Simulation summary

Compound; Space group; Theory; Remark; Result
AgAu₄InSn₂; Pmm2, no. 25; DFT-PBEsol; doubtful; lattice constant b 6.293 Å
Ta4Co; I4/m; DFT-PBEsol; doubtful: it relaxed to a cell whose proportions differ from the given one's by over 8%; "density of states within about 0.2 eV of the Fermi level 0.955 states/eV per atom; spin polarisation near the Fermi level 4.12 %; largest spin moment on one atom 0.117 μB"
AgSn; P4mm, no. 99; DFT (LDA); -; volume 21 Å³/atom
Sc₃RuGa₃Ge₂; P6̄2m, no. 189; DFT-r2SCAN; -; energy of formation -0.8 eV/atom